DFT results

Within DFT-PBEsol, B2 Ni1 (Pmmn, no. 59) is found to have a lowest optical-branch frequency at the BZ center (negative for an imaginary mode) of 162.6 cm⁻¹.
Within DFT-PBEsol, N1 Ti4 (Cmmm, no. 65) is found to have a lowest optical-branch frequency at the BZ center (negative for an imaginary mode) of 65.42 cm⁻¹.